{"compound": "LiBa3Sc2GaAs2O5", "space_group": "I-4m2", "system": "(105) surface", "method": "DFT-r2SCAN", "remark": "may be polar", "E_surf [J/m²]": 0.84}
{"compound": "LaCu2InO5", "space_group": "Pna21", "method": "DFT-r2SCAN", "largest local moment [μ_B]": 0.64, "saturation magnetic polarisation Js [T]": 0.00, "lowest energy among non-FM spin configurations, referenced to FM [meV per magnetic atom]": -1}
{"compound": "Ta3ScN6", "space_group": "Cm, #8", "method": "DFT-r2SCAN", "mean atomic volume [A^3/atom]": 13.5}
{"compound": "CuLa3O5", "space_group": "P3m1, #156", "method": "DFT-r2SCAN", "mean atomic volume [A^3/atom]": 17.3}
{"compound": "ZrSrBaO4", "space_group": "C2/m, #12", "method": "DFT-r2SCAN", "mean atomic volume [A^3/atom]": 16.2}
{"compound": "Ru3Mn2Zr", "space_group": "P-3m1, #164", "system": "(10-11) face", "method": "DFT-r2SCAN", "electron work function [eV]": 4.00}
{"compound": "Sc2GeS5", "space_group": "P-1, #2", "method": "r²SCAN+rVV10", "mean atomic volume [A^3/atom]": 21.4}
{"compound": "FeY2S5", "space_group": "I4/mmm, #139", "method": "r²SCAN+rVV10", "largest local moment [μ_B]": 3.44, "saturation magnetic polarisation Js [T]": 0.00, "magnitude of the spin polarisation P at the Fermi energy [%]": 0.00, "lowest energy among non-FM spin configurations, referenced to FM [meV per magnetic atom]": -134}